First-principles data

Si(111), with one H on each top Si atom, etch step (*Si)3SiCl + H2O(g) → (*Si)2SiCl(OH) + *SiH (H2O breaking the Si-Si back bond), 1.15 nm² cell / HSE06-D3(BJ)//r2SCAN+rVV10 (remark: not checked against measurements) / pre-reaction adsorption energy (negative = favorable) -0.15 eV / reaction energy from separated reactants to product 0.22 eV
hydroxylated (0001) surface of α-quartz SiO2 with 9.7 geminal Si-OH groups per nm², etch step (*O)2SiF2 + CF4(g) → (*O)SiF3 + *OCF3 (CF4 breaking the Si-O back bond), 1.44 nm² slab model / rev-vdW-DF2//r2SCAN+rVV10 (remark: not checked against measurements) / pre-reaction adsorption energy (negative = favorable) -0.14 eV / reaction energy from separated reactants to product 1.99 eV / reaction energy from separated reactants to product at the most favorable site found 1.31 eV